* second transition state in the aqueous cleavage of the Sc-N bond of ScCl2(H2O)-NHSc(OH)2(H2O) (a cluster model of ScN) by H2O2 (keeping its O-O bond), 3 further explicit waters, etchant at 1 mol/L, a path on which the metal first binds the new group; at this point: H transfer: ωB97M-V/SMD//B3LYP-D4 Wiberg bond order between the central Sc and the leaving N 0.50, IAO atomic charge at the Sc centre 1.14 e, IAO partial charge of the leaving nitrogen atom -0.98 e
* the first transition state in the aqueous cleavage of the Sc-N bond of Sc(OH)F(H2O)-NHSc(OH)2(H2O) (a cluster model of ScN) by H2O2 (keeping its O-O bond), 3 further explicit waters, etchant at 1 mol/L, a path on which the metal first binds the new group; at this point: Sc-O forms and H transfer: ωB97M-V/SMD//B3LYP-D4 Wiberg bond order between the central Sc and the leaving N 0.50, IAO atomic charge at the Sc centre 1.45 e, IAO partial charge of the leaving nitrogen atom -1.01 e, Wiberg bond index (WBI) for the incipient Sc–O bond 0.14